Calculated properties

With HSE06, we obtain for a Pt_Si center in zinc blende Si0.5Ge0.5 (atomically ordered alloy, net magnetization 1 μB/cell (q = -1), 0 μB/cell (q = -2)) (remark: the same atoms are lower as another defect; the spin is unsure) a transition level above valence band (-1/-2) of 1.08 eV and a transition level below conduction band (-1/-2) of 0.01 eV. With HSE06-D3(BJ)//r²SCAN+rVV10, we obtain for an inhibitor layer of 1,2,4-triazole (bound by triazole + OH* → C2H2N3* + H2O) on amorphous Al2O3 with 7.2 OH per nm² (1.11 nm² cell) (remark: r2SCAN+rVV10 missed its lab check on layers' densities and losses; another form might fill its gaps; one patch of a glass that a learned potential made; sensitive to the site; some protons have moved; the slab has a lower form) a saturation coverage (until sites run out or further molecules gain over 0.6 eV less than the first) of 2.7 molecules per nm². Calculations on the gas-phase dissociative ionization e⁻ + NEtMe → CH3CH2NCH2⁺ + H + 2 e⁻ (parent molecule: ethylmethylaminyl radical) with B2GP-PLYP-D3(BJ)//ωB97X-D3(BJ) (remark: not checked against measurements) yield a thermochemical threshold energy at 0 K of 10.25 eV. Calculations on P42/nmc-phase ZrO2 whose cation sites are 6.25% Sc and whose O sites are 1.56% vacant, the vacancies compensating the dopant (epitaxially strained to the (001) plane of the polar phase at -3% biaxial strain, in its own lowest-energy orientation, single Zr30Sc2O63 SQS) with PBEsol (remark: the same calculation in r2SCAN+rVV10 missed its lab check) yield a mean static permittivity (at fixed strain) of 38.4, a static permittivity normal to the film (at fixed strain, with its fourfold axis along the film's normal) of 20.4, a lowest principal static permittivity (at fixed strain) of 20.4, a middle principal static permittivity (at fixed strain) of 42.9 and a highest principal static permittivity (at fixed strain) of 51.8. Calculations on CHCHC(a) → CHC(a) + CH(a) on the rhodium (211) surface with harmonic transition-state theory on RPBE//rev-vdW-DF2 yield a log10 of the forward rate constant in s⁻¹ (200 °C) of 0.3, a log10 of the forward rate constant in s⁻¹ (300 °C) of 2.5, a log10 of the forward rate constant in s⁻¹ (400 °C) of 4.1 and a log10 of the backward rate constant in s⁻¹ (300 °C, per site at unit coverages) of -0.4. Calculations on As_In point defect in suspended monolayer InSe with r²SCAN+rVV10 + spin-orbit coupling (remark: such values missed their lab check) yield a transition level above valence band (+2/+1) of -0.11 eV, a transition level below conduction band (+2/+1) of 2.16 eV, a transition level relative to the vacuum level (+2/+1) of -6.35 eV, a transition level above valence band (+1/0) of 0.52 eV, a transition level below conduction band (+1/0) of 1.53 eV and a transition level relative to the vacuum level (+1/0) of -5.72 eV. With rev-vdW-DF2, we obtain for chd adsorbed on Si/Ti-terminated C54-TiSi2(131) (axes a < b < c) (chd: 1,3-cyclohexadiene) (remark: this method missed its lab check) an adsorption energy (negative if bound) of -1.82 eV and a formation energy (against CH4(g) and H2(g)) of 4.73 eV. Calculations on off-center N on Al's site in OsAl in Pm-3m with RPBE + defect scattering theory (remark: not checked against measurements; may not be converged with the cell's size; spin-orbit coupling would change it) yield a residual resistivity in the dilute limit of 5.68 μΩ cm per at.%. Calculations on a Zn atom (bonded to 4 O at 1.86 to 2.05 Å) in amorphous phase of In-Ga-Zn-O with 4:2:3 cation stoichiometry (melt-quench model no. 4, without defects) with LAK on r²SCAN geometries (remark: such values missed their lab check; a learned potential made the glass) yield a quadrupole coupling C_Q of ⁶⁷Zn of -24.1 MHz. Calculations on interstitial F at the asymmetric 52.2° grain boundary (3 -4 0)/(2 -11 10) (Σ75) in bcc Mo (site ranked 41 of 129 from the most stable by a learned potential, 0.67 solute atoms per nm²) with PBEsol (remark: not checked against measurements; it moved off that site as it relaxed) yield a segregation energy from its most stable site in bulk Mo (negative if bound) of -2.29 eV. With ωB97M-V/SMD//B3LYP-D4, we obtain for the second transition state in the aqueous cleavage of the Si-H bond of Si(OH)2F-H by OH⁻ (3 further explicit waters, etchant at 1 mol/L, associative path; at this point: Si-H breaks) a Si-H Wiberg bond order (bond to the leaving group) of 0.19, an intrinsic atomic orbital charge on the central Si of 1.90 e and an intrinsic atomic orbital charge on the leaving H of -0.44 e. Calculations on a surface Ru atom (bonded to H and 9 Ru, and to Si of the adsorbate; 0.1 Å above the adsorbate-free surface's top heavy atom; one of 3 alike) beside reacted SiH4 (split into SiH (on Ru) and 3 × H (on Ru)) on pristine Ru(0001) (coverage = 0.99/nm2) with r²SCAN on r²SCAN+rVV10 geometries (remark: other products may be lower) yield a Bader charge of Ru (ground state) of -0.19 e, a Bader charge of Ru (with the core hole, counting its charge) of -0.47 e and a range of the initial-state Ru 3d5/2 shifts over the like atoms (highest less lowest) of 0.08 eV. With r²SCAN+rVV10, we obtain for the etch step (*Si)3SiBr + HBr(g) → (*Si)2SiBr2 + *SiH (HBr breaking the Si-Si back bond) on Si(111), with one H on each top Si atom (1.15 nm² cell) (remark: other bonds change too) a zero-point correction to the activation barrier (from the adsorbed state) of -0.01 eV, a zero-point correction to the transition-state energy (relative to the separated reactants) of 0.01 eV and a zero-point correction to the reaction energy (from the separated reactants to the product) of 0.07 eV. Calculations on CH3CH2NHCH3 on δ-Ni2Si(100), Ni-terminated, in the b < a < c axis setting with detailed balance with unit sticking on optB88-vdW//rev-vdW-DF2 (remark: the same calculation in rev-vdW-DF2 missed its lab check on binding energies) yield a log10 of the desorption rate constant in s⁻¹ (200 °C) of 1.1, a log10 of the desorption rate constant in s⁻¹ (300 °C) of 3.8 and a log10 of the desorption rate constant in s⁻¹ (400 °C) of 5.7. Calculations on the reaction O-H* + GeCl4 → O-GeCl3* + HCl on SiOCH model surface of methylated a-SiO2 (2.8 Si-CH3/nm², 1.4 OH/nm²) (cell footprint 1.45 nm²) with r²SCAN+rVV10 (remark: this method missed its lab check on barriers; one patch of a glass that a learned potential made; the slab may have a lower form) yield an activation barrier (from the adsorbed state) of 1.07 eV and a transition-state energy (relative to the separated reactants) of 0.59 eV. Calculations on an O atom (bonded to 2 In, 1 Ga and 1 Zn; 2.84 Å from the defect) at an O vacancy (charge 0; the missing O was bonded to 2 Ga and 1 Zn; nearest metals Ga at 2.1 Å, Ga at 2.4 Å, Zn at 2.6 Å, In at 3.6 Å and In at 3.6 Å) in low-density non-crystalline InGaZnO4 (mass density 4.75 g/cm³) with LAK on r²SCAN geometries (remark: such values missed their lab check; a learned potential made the glass) yield a quadrupole coupling C_Q of ¹⁷O of 4.03 MHz. Calculations on the gas-phase reaction NH3 + cyclo[OSiH2OSiH2OSiH2OSiH2] → NH2SiH2OSiH2OSiH2OSiH2OH (second reactant: a molecular model of a siloxane ring of four Si; surface modeled: silica) with transition-state theory with Eckart tunneling on PBE0-D3(BJ)//ωB97X-D3(BJ) (remark: not checked against measurements) yield a log10 of the rate constant in cm³ molecule⁻¹ s⁻¹ (100 °C, high-pressure limit) of -30.1, a log10 of the rate constant in cm³ molecule⁻¹ s⁻¹ (200 °C, high-pressure limit) of -26.6, a log10 of the rate constant in cm³ molecule⁻¹ s⁻¹ (300 °C, high-pressure limit) of -24.2 and a log10 of the rate constant in cm³ molecule⁻¹ s⁻¹ (400 °C, high-pressure limit) of -22.6. Calculations on non-polar orthorhombic (Pbcn) HfO2 with Y on 12.5% of the cation sites and F on 6.25% of the anion sites (stress-free, one quasi-random Hf28Y4O60F4 cell) with r²SCAN+rVV10 yield an effective coordination number of F of 2.9 and a mean bond length of F of 2.218 Å. With r²SCAN, we obtain for Al_Ru at the (112) APB in Al1 Ru1 in #221 (fault vector 1/2[11-1], slid laterally off the ideal configuration) (remark: not checked against measurements) a segregation energy (on the site nearest the fault plane, negative if bound) of -0.708 eV. With r²SCAN+rVV10, we obtain for the antipolar Pbca phase of Hf0.5Zr0.5O2 with Fe substituted on 6.25% of the cation sites and 1.56% of the O sites vacant for charge compensation (fully relaxed, single Hf15Zr15Fe2O63 SQS) a mean Bader charge of Fe of 1.86 e, a mean Bader charge of Hf of 2.72 e, a mean Bader charge of Zr of 2.69 e and a mean Bader charge of O of -1.35 e. With DD-PBE0 on HSE06 geometries, we obtain for a Fe_i center in monoclinic HfO2 (charge 0, spin 1, about C1 symmetry, nucleus: O with 3 Hf at 2.06 to 2.18 Å, 2.52 Å from the atom with the most spin) an isotropic ¹⁷O hyperfine coupling a of -10.9 MHz, an axial ¹⁷O hyperfine coupling b (A∥ = a + 2b) of -2.53 MHz, a quadrupole coupling eQVzz/h of ¹⁷O of 1.65 MHz and a net spin on the atom (in its Voronoi cell) of 0.020 electrons. With B3LYP-D4/C-PCM, we obtain for the second transition structure in the reaction where HF cleaves the Si–N bond of Si(OH)3–NH2 (a molecular model of silicon nitride) in water (3 further explicit waters, etchant at 1 mol/L, associative path; at this point: Si-N breaks) a Si-N distance (bond to the leaving group) of 2.664 Å and a magnitude of the imaginary frequency of 86 cm-1. With rev-vdW-DF2, we obtain for the Mo_2 cluster on a 1T-HfS2 monolayer (no chemical reaction with the support) (remark: the same calculation in r2SCAN+rVV10 missed its lab check; rests on an intact structure that is metastable against reacting with the surface) an energy of the heaped or upright form less the flat-lying form of 0.72 eV. With harmonic transition-state theory on r²SCAN+rVV10//rev-vdW-DF2, we obtain for the reaction Mo((CH3)3CN)* → MoN* + CH3C(CH3)CH3* on Mo/N-terminated β-Mo2N(001) (remark: the same calculation in rev-vdW-DF2 missed its lab check on barriers; the program warned about an electronic state; the barrier may be too low, as DFT didn't follow the whole path) a log10 of the forward rate constant in s⁻¹ (200 °C) of -3.7, a log10 of the forward rate constant in s⁻¹ (300 °C) of -0.7 and a log10 of the forward rate constant in s⁻¹ (400 °C) of 1.4.